First-principles data

According to r²SCAN+rVV10, orthorhombic Sr$_{2}$Pr$_{5}$Pt$_{7}$ (#63) has an ω$_{p}$ (maximum over directions) of 4.54 eV and a range of the plasma energy ħω_p over all directions (highest minus lowest) of 2.39 eV.